DFT results

Calculations on an O atom (bonded to 1 Ga and 2 Zn; to 1 In, 1 Ga and 2 Zn without the defect; 3.16 Å from the defect) at an O vacancy (charge 0; the missing O was bonded to 1 In and 3 Zn; nearest metals Zn at 1.8 Å, In at 1.9 Å, Zn at 2.3 Å and Zn at 2.7 Å) in amorphous InGaZnO4 of low density (5.24 g/cm³) with r2SCAN meta-GGA (remark: such values missed their lab check; a learned potential made the glass) yield a quadrupole coupling C_Q of ¹⁷O of 3.89 MHz and a field-gradient asymmetry η of 0.24.